[PBE] Hf2Ni2Al (P4/mbm): density of electronic states g(E) within roughly 0.2 eV on either side of the Fermi level = 0.665 states/eV per atom
[PBEsol] Fe3CoNi (Fmm2), -2.4% biaxial strain in the (100) plane (remark: doubtful): density of electronic states g(E) within roughly 0.2 eV on either side of the Fermi level = 0.939 states/eV per atom
[PBEsol] Ba2FeTeO6 (P4/mmm), P4/mmm order with 33% unlike pairs: atomic volume = 14 A^3/atom
[r²SCAN+rVV10] VTaNbC3 (C2/m), C2/m order with 56% unlike pairs: computed VBM–CBM gap = 0.0 eV
[PBEsol] InGa5P6 (P3m1): atomic volume = 21 A^3/atom
[PBE] W3Mo (Pm-3m): density of electronic states g(E) within roughly 0.2 eV on either side of the Fermi level = 1.258 states/eV per atom, mean Fermi speed = 3.874 10⁵ m/s, isotropically averaged Drude plasma energy = 7.708 eV, ρ_0λ averaged over transport directions = 4.785 10⁻¹⁶ Ω m²
[PBE] Ag5PS4Cl2 (Amm2), +0.8% biaxial strain in the (010) plane: longest Cl–neighbour distance in the first coordination sphere = 2.691 Å, relative change in the (010) interplanar spacing = -0.690 %
[LAK] AlGaNAs (Cm): density of electronic states g(E) within roughly 0.2 eV on either side of the Fermi level = 0.091 states/eV per atom
[PBEsol+U] ZnV2P4O14 (P-1) (remark: doubtful): conduction-band effective mass = 4.39 m₀
[PBEsol] ZrTi6N7 (C2/m), -1.5% biaxial strain in the (001) plane: density of electronic states g(E) within roughly 0.4 eV on either side of the Fermi level = 0.393 states/eV per atom, E_strained − E_unstrained = 9.031 meV/atom, average of the two in-plane principal stresses (tension taken as positive) = -9.827 GPa
[PBE+D3(BJ)] InGaSSe (P-6m2), at 2 GPa: relative volume change = -5.346 %
[PBE] WMo3N2 (Imm2), +0.8% biaxial strain in the (100) plane: density of electronic states g(E) within roughly 0.2 eV on either side of the Fermi level = 0.547 states/eV per atom, E_strained − E_unstrained = 2.838 meV/atom, average of the two in-plane principal stresses (tension taken as positive) = 4.662 GPa